formula  symmetry  system  method  calculated direct band gap [eV]
Ge2BiSbTe5  Cm  -2.25% biaxial strain in the (001) plane, other dimensions held  hybrid DFT (HSE06)  0.391